DFT results

MnAgF6 (P-1, no. 2) by spin-polarised G0W0 from HSE06 → separation between the conduction band edge and the lowest unoccupied d level in G₀W₀ starting from HSE06 0.00 eV
Y2V2O7 (Fd-3m) by spin-polarised G0W0 from HSE06 → separation between the conduction band edge and the lowest unoccupied d level in G₀W₀ starting from HSE06 0.00 eV
NiAsO3 (R3, no. 146), start: HSE06 by spin-polarised G0W0 from HSE06 → separation between the conduction band edge and the lowest unoccupied d level in G₀W₀ starting from HSE06 0.53 eV
FeSbO2F2 (C2/c, no. 15), start: HSE06 by spin-polarised G0W0 from HSE06 → separation between the conduction band edge and the lowest unoccupied d level in G₀W₀ starting from HSE06 0.00 eV
γ-trititanium pentaoxide by spin-polarised G0W0 from HSE06 → separation between the conduction band edge and the lowest unoccupied d level in G₀W₀ starting from HSE06 0.00 eV
VMg2O3 (P-3m1, no. 164) by spin-polarised G0W0 from HSE06 → separation between the conduction band edge and the lowest unoccupied d level in G₀W₀ starting from HSE06 1.25 eV
V2MgO4 (I41/a, no. 88) by spin-polarised G0W0 from HSE06 → separation between the conduction band edge and the lowest unoccupied d level in G₀W₀ starting from HSE06 0.00 eV
MoV3O6 (R3, no. 146) by spin-polarised G0W0 from HSE06 → separation between the conduction band edge and the lowest unoccupied d level in G₀W₀ starting from HSE06 0.00 eV